Simulation summary

monoclinic ZrO2 in P21/c, F on O's site next to Y on Zr's site, in its lowest form at each charge
functional: HSEsol
remark: not checked against measurements
Ω_rel for q = +1 with EF at the valence-band maximum: 4.4 Å^3
V_rel (q = +1, EF = CBM): 5.5 Å^3

HfS2 in P-3m1, cleavage on the (0001) plane, 1T polytype
functional: r2SCAN+rVV10
remark: this method missed its lab check; leaves out plastic flow and lattice trapping
Griffith critical stress intensity factor K_Ic: 0.105 MPa m^0.5